First-principles data

F4 Fr1 K3 [No. 65]
functional: HISS+SOC
volume: 21.7 Å3/atom

S4 Te1 Zr1 [No. 10]
functional: MGGAC
theoretical VBM–CBM gap: 1.35 eV

Cd2 S1 Se3 Zn2 [No. 156]
functional: r2SCAN meta-GGA
unit-cell parameter a: 4.111 Å
lattice parameter c: 13.59 Å
density ρ: 5.214 g/cm^3
avg. NN distance r_NN: 2.478 Å

Ge4 Se7 Te1 [No. 156]
functional: r2SCAN meta-GGA
volume: 25.0 Å3/atom

Cd2 Se2 Te1 Zn1 [No. 119]
functional: HSE06 hybrid DFT
highest zone-center phonon frequency of the computed cell: 191.4 cm^-1

B2 CoFe [No. 221]
functional: HSE12s
theoretical VBM–CBM gap: 0.00 eV
experiment: CoFe (phase not stated): band gap 0 eV (metallic, no gap)

Ba1 Sc2 Se6 Sr1 [No. 8], constrained to the BaSrSc2Te6 lattice
functional: DFT (PBEsol)
remark: without LO-TO splitting
top zone-centre optical mode: 243 cm^-1

Ca2 S1 Se2 Sn1 [No. 44]
functional: DFT-LDA
theoretical VBM–CBM gap: 1.30 eV

C1 Ge1 Si10 [No. 156], (11-20) biaxial strain, ε = +1.5%
functional: GFN1-xTB (tight binding)
theoretical VBM–CBM gap: 0.00 eV

L21 TiFe2Sn, +5.4% shear deformation between [001] and [110]
functional: HSE06 hybrid DFT
avg. NN distance r_NN: 2.510 Å
shortest Fe nearest-neighbour distance: 2.503 Å
distance from Fe to its farthest first-shell neighbor: 2.663 Å

Ba2Sr7CaMg2 [I4mm]
functional: DFT (PBEsol)
volume: 46.7 Å3/atom

Ba1 Cu2 Mg1 [No. 166], constrained to the BaMgAu2 lattice
functional: r2SCAN meta-GGA
avg. NN distance r_NN: 2.838 Å
Cu-site bond length averaged over the 10 nearest neighbours: 3.079 Å

Al4 Cu2 Rh1 [No. 65]
functional: r2SCAN meta-GGA
formation energy from the elements: -0.53 eV atom⁻¹

K3 S4 Ta1 [No. 217]
functional: DFT (PBEsol)
theoretical VBM–CBM gap: 2.46 eV

B4 Ca1 V1 [No. 191]
functional: WC
volume: 9.5 Å3/atom

Ba1 Ca1 S3 Zn1 [No. 63]
functional: r2SCAN meta-GGA
unit-cell parameter a: 4.081 Å
cell parameter along the b axis: 13.66 Å
lattice parameter c: 10.60 Å
density ρ: 3.809 g/cm^3
avg. NN distance r_NN: 2.562 Å
average distance between Zn and its 4 nearest neighbours: 2.380 Å

Cu1 S3 Sn1 Y1 [No. 40]
functional: DFT (PBEsol)
low-frequency dielectric constant: 31.0

Al5 As2 P3 [No. 44], P = 4 GPa
functional: r2SCAN meta-GGA
distance from As to its farthest first-shell neighbor: 2.417 Å
volumetric change: -4.213 %

Mn1 Ni2 Zn4 [No. 166]
functional: DFT-LDA
electronic DOS in a window of about ±0.2 eV centered on the Fermi energy: 0.554 states/eV per atom
spin polarisation near the Fermi level: -23.65 %
largest atomic spin magnetic moment: 3.175 μ_B

Cu1 In1 Mg1 [No. 216]
functional: DFT-LDA
volume: 18.8 Å3/atom

Bi1 P1 Tl2 [No. 122], constrained to the In2PBi lattice
functional: DFT-LDA
electronic DOS in a window of about ±0.2 eV centered on the Fermi energy: 0.124 states/eV per atom

Bi2 O7 Si2 [No. 12], P = 12 GPa
functional: evGW0@PBEsol
theoretical min. direct gap: 4.551 eV

Ba1 Mg7 O8 [No. 187]
functional: PBEsol+D3
CBM effective mass: 0.28 m_0

Ga2 Pb1 Te4 [No. 66]
functional: PET-OMat-S (machine-learned potential)
remark: without LO-TO splitting
top zone-centre optical mode: 221 cm^-1